Q: What does rev-vdW-DF2 give for the band of the symmetric C-H stretch of CH3 bonded to Al (one mode per cell) at the reacting site after the step AlMe3 → AlMe2* + Me* on uncovered (111) face of rhodium (1.0 nm² per periodic cell) (remark: the product may have lower forms)?
A: The d_avg of the bonds involved in the stretching mode is 1.103 Å.

Task: estimate the r2SCAN+rVV10 result for the band of the N-H stretch of hydrogen-bonded NH bonded to two Si (one mode per cell) at the reacting site after the step O-H* + HfCl4 → O-HfCl3* + HCl on (0001)-oriented β-Si₃N₄ with 6.0 OH and 6.0 NH surface species per nm² (1.5 nm² per periodic cell) (remark: the product may have lower forms).
Answer: d_avg of the bonds involved in the stretching mode 1.015 Å, bond-projected interatomic force constant in Cartesian coordinates 40.4 eV/Å² and HB length (H...O) 2.04 Å

Task: estimate the rev-vdW-DF2 result for the band of the Si-O stretch of O bonded to Hf and Si (mixed with the Hf-O stretch of O bonded to Hf and Si; one mode per cell) at the reacting site after the step O-Hf(C5H5)(NMe2)2* → O-HfH(C5H5)(NMe2)* + MeN=CH2 (earlier: HfCp(NMe2)3 binds at O-H and loses NMe2 as HNMe2) on alpha-cristobalite SiO₂ (101) surface carrying 4.9 × 10¹⁴ single silanols/cm² (1.6 nm² per periodic cell) (remark: the product may have lower forms).
Answer: d_avg of the bonds involved in the stretching mode 1.619 Å

Task: estimate the rev-vdW-DF2 result for the band of the Hf-O stretch of OH bonded to Hf and Mo (mixed with the skeletal bend at Mo bonded to Cl and four O; Hf-O stretch of O bonded to Hf and Mo; one mode per cell) at the reacting site after the step O-H* + MoO2Cl2 → O-MoO2Cl* + HCl on amorphous HfO2 with 6.7 OH per nm² (1.2 nm² cell) (remark: one small patch, and a learned potential made the glass; the product may have lower forms).
Answer: d_avg of the bonds involved in the stretching mode 2.251 Å